| crystal | space group | case | functional | remark | result |
|---|---|---|---|---|---|
| Pb2ZrTiO6 | R3m | K on Zr's site | r²SCAN | this charge state isn't settled | d_min(K–O), q = +1 2.38 Å; off-center displacement of K (charge state +1) 0.70 Å; d_min(K–O), q = -1 2.48 Å; off-center displacement of K (charge state -1) 0.93 Å; d_min(K–O), q = -3 2.31 Å; off-center displacement of K (charge state -3) 0.20 Å |
| trigonal LN | - | substitutional K impurity at the Nb site | r²SCAN | - | d_min(K–O), q = -2 2.35 Å; off-center displacement of K (charge state -2) 0.45 Å; d_min(K–O), q = -4 2.31 Å; off-center displacement of K (charge state -4) 0.19 Å |